K-Cd-Bi compound KCdBi₂ (space group No. 139) by DFT-r2SCAN => computed band gap 0.0 eV